Simulation summary

[PBEsol] CoCdMgAs2O8 in #1, (001) plane strained biaxially by +0.8%: maximum spin magnetic moment on a single atom = 2.574 μB, strain energy per atom = 0.590 meV atom⁻¹, mean biaxial stress (tension positive) = 1.228 GPa